First-principles data

| Formula | System | Theory | Shortest Ag-Cu distance [Å] | Bader charge of the Ag solute [e] | Expansion normal to the boundary, relative to the clean one [Å] |
|---|---|---|---|---|---|
| Ag at the Σ9 (221)[1-10] symmetric tilt grain boundary in fcc Cu | substituting for Cu, 1.3 solute atoms per nm² | r²SCAN | 2.45 | -0.09 | 0.04 |